Simulation summary

With G0W0@ωB97X-D3(BJ)//ωB97X-D3(BJ), we obtain for gaseous SeCl(NiPr2) (name: chloro(diisopropylamido)selenium) (remark: not checked against measurements) an electron binding energy of occupied level 21, numbered downward from the highest with degenerate levels taken together of 28.7 eV.